Simulation summary

The reaction Zn(C2H5)2(g) → ZnC2H5* + C2H5* (dissociative adsorption; ZnC2H5 goes to the P atom and C2H5 to the In atom) at two bonded surface atoms (bare In and bare P) on clean InP(110) (1.47 nm² cell) was studied in rev-vdW-DF2//r2SCAN+rVV10 (remark: r2SCAN+rVV10 missed its lab check on barriers; a lower path may exist), where its forward barrier from the adsorbed state equals 0.31 eV, its relative energy of the TS (separated reactants = 0) equals -0.49 eV, its barrier ΔE‡ to the back reaction equals 0.81 eV and its overall barrier height, max(E_j − E_i) over all states i and later states j equals 0.31 eV. Within RPBE//r2SCAN+rVV10, the etch step *AlF2 + *O + HF(g) + H2O(g) → *AlF2-F + *O-H + H2O(g), where F is shared with Al (HF splitting its H-F bond over AlF2 and O, with H2O as the proton's relay) on amorphous Al₂O₃ with a surface F coverage of 7.2 nm⁻² (Al site starting with two Al–F bonds (1.65, 1.72 Å) and two Al–O bonds (1.79, 1.82 Å), 1.11 nm² periodic cell) (remark: not checked against measurements; one patch of a glass that a learned potential made; one site of one small amorphous model; other bonds change too; the surface is metastable, as it has a lower form) is found to have a ΔE_rxn with reactants and products at infinite separation of -0.50 eV, an E(separated products) − E(separated reactants) at the best site found of -1.47 eV and an energy of reaction from infinitely separated reactants to surface-bound products prior to desorption of -0.66 eV. Ru_Ti in tetragonal strontium titanium oxide (charge +2, spin 1, about C1 symmetry, nucleus: O with 1 Ru at 1.87 Å, 1 Ti at 2.12 Å and 3 Sr at 2.71 to 2.81 Å, 1.87 Å from the atom with the most spin) was studied in HSE (remark: some of the distortion may be the host's own), where its ¹⁷O HFC principal value A_ii (lowest in magnitude) equals 4.50 MHz, its ¹⁷O A-tensor eigenvalue of intermediate magnitude equals 8.50 MHz, its principal component of A(¹⁷O) with the largest absolute value equals -22.6 MHz and its core correction A_1c to the ¹⁷O Fermi-contact hyperfine coupling equals 5.50 MHz. Within G0W0@ωB97X-D3(BJ)//ωB97X-D3(BJ), gaseous SbCl2(OtBu) (name: (tert-butoxo)dichloroantimony) (remark: not checked against measurements) is found to have an ionisation energy of occupied level 20, counted from the highest, degenerate levels grouped of 30.6 eV. N on O's site next to Ti on Hf's site in HfZrO4 (Pc) (polar orthorhombic phase, Hf and Zr in alternate (001) planes, charge 0, spin 1/2, on the O site with 2 Hf and 1 Zr at a mean 2.11 Å, about C1 symmetry, nucleus: O with 2 Hf at 2.03 to 2.16 Å and 1 Zr at 2.16 Å, 2.69 Å from the atom with the most spin) was studied in HSE (remark: this charge is never the stable one), where its ¹⁷O HFC principal value A_ii (lowest in magnitude) equals -6.09 MHz, its ¹⁷O A-tensor eigenvalue of intermediate magnitude equals -6.15 MHz, its principal component of A(¹⁷O) with the largest absolute value equals -25.6 MHz and its core correction A_1c to the ¹⁷O Fermi-contact hyperfine coupling equals 5.22 MHz. Within GGA-PBEsol, the band of the antisymmetric deformation of CH3 bonded to N (the higher in wavenumber of 2 such; one mode per cell) at the reacting site before the step O-Hf(NEtMe)(OH)2* + H2O → O-Hf(OH)3* + HNEtMe (earlier: Hf(NEtMe)4 binds at O-H and loses NEtMe as HNEtMe, then H2O replaces the grafted group's NEtMe with OH, releasing HNEtMe (twice)) on α-cristobalite SiO2(101) with 4.9 single silanols per nm² (1.6 nm² cell) (remark: not checked against measurements; rough, from few k-points) is found to have an in-plane IR intensity per cell (x + y) of 7.3 km/mol. Within r2SCAN+rVV10, an unsupported 6-cation-layer (111) slab cleaved from ferroelectric o-ZrO₂ (Pca21) (polar axis ∥ c, 1×2 cell (92 Å²), per cell: 2 OH⁻ added on the (+) face, as many H⁺ on the (−) face, 2 mid-film Zr replaced by La, 1 O vacancy) (remark: not checked against measurements; sensitive to the arrangement of H; the k-mesh can miss a band edge) is found to have an IE (positive polar face) of 5.77 eV, an ionization potential (IP) of the negative polar face of 6.31 eV, an electron affinity E_vac − E_C on the side with positive bound polarization charge of 2.09 eV, an electron affinity (negative polarization face) of 2.62 eV and a calculated energy gap (counting any surface states) of 3.69 eV. a Ge dangling bond (backed by two Si and one Ge) near the interface of SiO2 on relaxed Si0.5Ge0.5(001) (0.5 Å into the Si0.5Ge0.5 from interface 2, total charge 0, reaction: Ge-H → bare Ge + H on a nearby anion) was studied in RPBE + transition-state theory with a kT/h prefactor (remark: one path at one site in one model; the same calculation in HSE06 missed its lab check), where its common logarithm of the forward rate coefficient in s⁻¹, with zero-point correction, at 125 °C equals -8.8 and its common logarithm of the forward rate coefficient in s⁻¹, with zero-point correction, at 400 °C equals 0.3.